Formula, Space group, Theory, Nearest-neighbour bond length d(Pt–O) [angstrom], Nearest-neighbour bond length d(Cd–O) [angstrom], Nearest-neighbour bond length d(Na–O) [angstrom]
Na2CdPtO4, P2/m, r2SCAN meta-GGA, 2.06, 2.26, 2.32